Calculated properties

Hf₈Ga₆ZnN₈S₂Br₄ (P-3)
functional: r2SCAN+rVV10
calculated band gap: 0.0 eV